DFT results

Crystal, Space group, Case, Method, Remark, Result
HfO₂ (hafnium dioxide), "Pca2₁, orthorhombic", "pair made of nitrogen incorporated on the oxygen sublattice and silicon incorporated on the hafnium sublattice, lowest-energy configuration for each charge state", DD-r²SCAN, not checked against measurements, transition level ε(3+/1+) measured from the VBM 2.50 eV; pressure derivative of the (+3/+1) level position above the valence-band maximum 13 meV/GPa; pressure coefficient of EC − ε(+3/+1) -1 meV/GPa
HfZrO4, P-1, "Al on Hf's site, an ordered alloy", r²SCAN with HSE06 band edges + a polaron self-interaction correction, a charge may not be stable; the host's gap may be too narrow; the carriers probably lie mostly on the host's atoms; this method missed its lab check, transition level ε(1+/0) measured from the VBM 0.99 eV; donor ionization energy (1+/0) 4.38 eV; acceptor ionization energy (0/1−) 1.09 eV; transition level ε(0/1−) measured down from the CBM 4.29 eV